Computed values

AlFe4Si3 (P4/mmm, No. 123) (temperature: 1600) was studied in PET-MAD, where its spread in axial thermal expansivity (largest minus smallest) from 300 to 1600 K, by molecular dynamics with a foundation-model potential equals 1.0 ×10⁻⁶ K⁻¹.
L12 ZrPt3 (Pm-3m) (temperature: 1600) was studied in PET-MAD, where its spread in axial thermal expansivity (largest minus smallest) from 300 to 1600 K, by molecular dynamics with a foundation-model potential equals 0.0 ×10⁻⁶ K⁻¹.